Calculated properties

| crystal | symmetry | system | functional | remark | γ$_{surf}$ [J m-2] |
|---|---|---|---|---|---|
| GaAlO3 | Pna21 | (100) surface | DFT (r2SCAN) | - | 1.70 |
| LuOF (lutetium oxyfluoride) | No. 216 | (1 1 1) surface | DFT (r2SCAN) | may be polar | 1.25 |